First-principles data

| formula | space group | system | method | remark | result |
|---|---|---|---|---|---|
| trigonal K₂GeF₆ | - | Ga_Ge | r2SCAN with HSE06 band edges | further charges may be stable | trap level Et − Ev (0/−1) 3.46 eV; trap depth Ec − Et (0/−1) 5.28 eV |
| chalcopyrite BeSnAs2 | I-42d | (110) surface, ending in As over BeSn, from the bulk band edges | hybrid DFT (HSE06) | - | E_vac − E_CBM 3.92 eV |